Calculated properties

- AgAlLaSr (F-43m), on the lattice of SrLaAgSn: AM05 computed band gap 0.00 eV
- N$_2$TiZn (P3m1): HLE17 computed band gap 1.26 eV
- SrLaZn2Sb2 (P-3m1): r2SCAN meta-GGA phonon-limited resistivity at 300 K 77.7 μΩ cm
- Ti2Ag4Ni2B (I4/mmm), on the lattice of Ti2Rh4Ni2B: HSE06 hybrid DFT density of states within about 0.2 eV of the Fermi level 0.336 states/eV per atom, spin polarisation near the Fermi level 24.96 %, largest spin moment on one atom 1.369 μB
- PbLaO2F (P21/m): DFT-LDA (remark: doubtful) electron effective mass 0.89 electron masses
- N$_6$PSbZn$_4$ (Cm): MACE-MPA-0 (machine-learned potential) bulk modulus 140 GPa
- AgHgLiSiTe$_4$ (I-4): PBEsol+D3(BJ) hole mass (harmonic mean over directions) 0.237 m_e
- AlAuTi (Cmcm): r2SCAN meta-GGA computed band gap 0.00 eV